First-principles data

Ti₂Rh₂SbAs (space group P4̄m2) | HSE06 | elastic Debye temperature: 372.8 K
GeSnTeSe (space group Cm) | PBEsol | elastic Debye temperature: 197.2 K
Ti4NO (space group P2/m) | r²SCAN | elastic Debye temperature: 729.3 K
MoAs₂ (molybdenum arsenide) (space group C2/m), pressure: 20 GPa | r²SCAN | elastic Debye temperature: 500.8 K
intermetallic MgWRh₂ (space group P4/mmm) | WC | elastic Debye temperature: 398.0 K
intermetallic Ru₂CuAl₃ (space group Cmmm) | HSE06 | elastic Debye temperature: 563.4 K
Li₂Ca₂PAs (space group P6̄m2) | PBEsol | elastic Debye temperature: 467.5 K
Y₃FeSb (yttrium iron antimonide) (space group Pm3̄m) | optB88-vdW | elastic Debye temperature: 246.1 K
LaGaOSe2 (space group Pbcm) | HSE06 | elastic Debye temperature: 298.7 K
KSr₂O₆I (space group R3̄) | PBEsol | elastic Debye temperature: 306.9 K
Sr3Mg3N2Sb2 (space group Fmmm) | PET-OMat-S+D3(BJ) (machine-learned potential) | elastic Debye temperature: 367.3 K
GaAlS₃ (gallium aluminum sulfide) (space group R32) | r²SCAN | elastic Debye temperature: 458.4 K